First-principles data

formula  symmetry  case  method  remark  result  measured
Ag2CuAu9  Cmmm, No. 65  16 GPa  HISS  -  N(E) within ~0.4 eV of E_F 0.201 states/eV per atom  -
PbSn3Ag2  Pn-3m, No. 224  keeping the Cu2Sn3Pb lattice  LDA (VWN)  doubtful  N(E) within ~0.4 eV of E_F 0.533 states/eV per atom  -
RhMnSrAs2  F222, No. 22  -  GGA-PBEsol  -  N(E) within ~0.4 eV of E_F 0.593 states/eV per atom; largest atomic spin magnetic moment 2.274 Bohr magnetons  -
Ta2Ca3O3Se4  P63, No. 173  keeping the Ca3Ta2O3S4 lattice  GGA-PBEsol  doubtful: the average over energy may be far from the value at the Fermi level itself, and can even change the other way  N(E) within ~0.4 eV of E_F 0.265 states/eV per atom  -
Co12Mo2WTa  P-6m2, No. 187  -2% (0001) biaxial strain  GGA-PBEsol  -  N(E) within ~0.4 eV of E_F 0.902 states/eV per atom; spin polarization near E_F -1.86 %; largest atomic spin magnetic moment 0.231 Bohr magnetons; strain energy 17.99 meV per atom; mean biaxial stress (tension positive) -13.31 GPa  -
C4N5S3  P-1, No. 2  +2% (100) biaxial strain  r²SCAN  -  N(E) within ~0.4 eV of E_F 0.179 states/eV per atom  -
CuCo6Ti5  Immm, No. 71  -  HSEsol  -  N(E) within ~0.4 eV of E_F 0.390 states/eV per atom  -
Zr5HfN5  C2/m, No. 12  -  LAK  -  N(E) within ~0.4 eV of E_F 0.359 states/eV per atom  -
BaSrCaFeO6  I-4m2  -  GGA-PBEsol  -  N(E) within ~0.4 eV of E_F 0.490 states/eV per atom; spin polarization near E_F -41.55 %; largest atomic spin magnetic moment 2.205 Bohr magnetons  -
VPbO3  Pnma, No. 62  keeping the CaVO3 lattice  r2SCAN+rVV10  doubtful  N(E) within ~0.4 eV of E_F 0.350 states/eV per atom  -
Nb3Zr3N4O6  Amm2, No. 38  -  MS-B86bl  doubtful: the average over energy may be far from the value at the Fermi level itself, and can even change the other way  N(E) within ~0.4 eV of E_F 0.344 states/eV per atom  -
MnFe4Pt3Ni4  Pmmm  -  WC  -  N(E) within ~0.4 eV of E_F 0.919 states/eV per atom; spin polarization near E_F -43.48 %; largest atomic spin magnetic moment 3.361 Bohr magnetons  -
CrNbHfN3  C2/m, No. 12  -  HSE12s  not the ground state  N(E) within ~0.4 eV of E_F 0.216 states/eV per atom; spin polarization near E_F 13.84 %; largest atomic spin magnetic moment 3.225 Bohr magnetons  -
Pb3Ba  R-3m, No. 166  (0001) in-plane biaxial strain of +1.6%, no out-of-plane cell relaxation  MS2  -  N(E) within ~0.4 eV of E_F 0.509 states/eV per atom  -
Pd2AuIn  P42/mmc  -  SCAN  -  N(E) within ~0.4 eV of E_F 0.337 states/eV per atom  -
Pt6TiGe6  P6/mmm, No. 191  -  MS1  -  N(E) within ~0.4 eV of E_F 0.600 states/eV per atom; spin polarization near E_F 18.29 %; largest atomic spin magnetic moment 0.962 Bohr magnetons  -
Ta2Nb4As3Bi3  Cm, No. 8  -  SOGGA  -  N(E) within ~0.4 eV of E_F 0.433 states/eV per atom  -
Pd2AuTl  P4/mmm  -  WC  -  N(E) within ~0.4 eV of E_F 0.377 states/eV per atom  -
WCr10  C2/m  +1% biaxial strain in the (010) plane  HSE  -  N(E) within ~0.4 eV of E_F 0.441 states/eV per atom; strain energy 4.260 meV per atom; mean biaxial stress (tension positive) 5.851 GPa  -
MoZrHfS6  P-31c, No. 163  -  r2SCAN+D3(BJ)  doubtful: the cells may be in different spin or electronic states, so their differences needn't come from the stated change  N(E) within ~0.4 eV of E_F 0.327 states/eV per atom; ΔE relative to the P312 configuration -45.16 meV per atom  -
Cu2MgSiS2TeSe  Cc, No. 9  -  r²SCAN  -  N(E) within ~0.4 eV of E_F 0.380 states/eV per atom  -
Sr2N2S  C2/c, No. 15  -  GGA-PBEsol  -  N(E) within ~0.4 eV of E_F 0.557 states/eV per atom  -
Ta5NbMo6  Immm  -1.5% biaxial strain in the (100) plane  DFT-LDA  -  N(E) within ~0.4 eV of E_F 0.702 states/eV per atom  -
Cr2HfN  Immm, No. 71  -  GGA-PBEsol  doubtful  N(E) within ~0.4 eV of E_F 0.982 states/eV per atom; spin polarization near E_F 20.95 %; largest atomic spin magnetic moment 1.286 Bohr magnetons; ΔE relative to the Cmmm configuration 143.8 meV per atom  -
Ni2CrMg5O8  P4/mmm, No. 123  -  r²SCAN  -  N(E) within ~0.4 eV of E_F 0.147 states/eV per atom; spin polarization near E_F -53.81 %; largest atomic spin magnetic moment 3.098 Bohr magnetons  -
Ta3Ca2O8  C2/m, No. 12  -  r²SCAN  -  N(E) within ~0.4 eV of E_F 0.239 states/eV per atom  -
Co6WTa5  Immm, No. 71  -  r²SCAN  doubtful: a missing or small moment may come from starting with too little spin, or none  N(E) within ~0.4 eV of E_F 0.903 states/eV per atom; isotropic shear modulus μ (Hill approximation) 54.85 GPa; E_VRH 153.3 GPa  -
AlWS4  Pmmm, No. 47  -  HSE  -  N(E) within ~0.4 eV of E_F 0.258 states/eV per atom  -
Mn2N  Pbcn  spins alternating (100) planes  optB88-vdW  -  N(E) within ~0.4 eV of E_F 1.335 states/eV per atom; largest atomic spin magnetic moment 0.000 Bohr magnetons  Mn2N (ξ-Fe2N type, Pbcn): ordered moment 1.4 μB (for Mn, 230 K, neutron diffraction)
BiSnAg  P-43m, No. 215  -  HSE  -  N(E) within ~0.4 eV of E_F 0.452 states/eV per atom  -
Pd2PuSi2  I4/mmm, No. 139  +2.4% (110) biaxial strain  LDA (VWN)  -  N(E) within ~0.4 eV of E_F 1.666 states/eV per atom; largest atomic spin magnetic moment 4.837 Bohr magnetons  -
CoGe4  P3121, No. 152  keeping the RuGe4 lattice  r2SCAN+rVV10  -  N(E) within ~0.4 eV of E_F 0.249 states/eV per atom  -